DFT results

Crystal  Symmetry  System  Functional  Summed spin population Σρ(Al) [electrons]  Summed spin population Σρ(Mg) [electrons]  Summed spin population Σρ(N) [electrons]  Summed spin population Σρ(O) [electrons]
α-aluminum oxide  R-3c  nitrogen–magnesium defect pair (N(O)–Mg(Al)), charge state +1, total spin 1/2, approximate point group C1  HSE06  0.02  0.01  0.74  0.23